DFT results

ensemble Monte Carlo (on r²SCAN's valleys corrected by HSE06) run on ScP (F-43m), bands: hse06, direction: fastest, kelvin: 300, field: 100, length: 50 finished: drift velocity of electrons at 100 kV/cm = 0.28 10⁷ cm/s, mean energy of electrons at 100 kV/cm = 0.044 eV, mean velocity of electrons over their first 50 nm at 100 kV/cm = 0.27 10⁷ cm/s, electron mobility along the field by Monte Carlo = 37 cm²/(V s)
r2SCAN run on trigonal Mg5Ni5Sb (No. 156) finished: shear modulus = 52 GPa, Young's modulus = 132 GPa
r²SCANh run on orthorhombic LiGaAl3P3Se2 (No. 36) finished: net moment = 0.0 μB per atom
a constant relaxation time in r²SCAN with spin-orbit coupling run on rhombohedral Ir4Ge3Sb6Te3 (No. 148), temperature: 300, doping: 20 finished: Seebeck coefficient with 10²⁰ electrons per cm³ at 300 K from the bands alone = -80 μV/K, Seebeck coefficient with 10²⁰ holes per cm³ at 300 K from the bands alone = 26 μV/K
HSE06 run on BeSe (P63/mmc) finished: calculated least direct gap = 3.30 eV, calculated band gap with spin-orbit coupling = 1.04 eV [lab value: BeSe (F-43m): band gap 4.0 eV; BeSe (zincblende, F-43m): smallest direct gap 5.5 eV (direct gap at zone centre)]
PBEsol run on hexagonal Ta2IrAl3 (No. 194), (11-20) face finished: work function = 4.0 eV
r2SCAN run on tetragonal LaLu2Si6N11 (No. 100) finished: volume = 12 Å³ per atom
r²SCAN+rVV10 run on CsBr2Cl5 (P-1) finished: volume = 30 Å³ per atom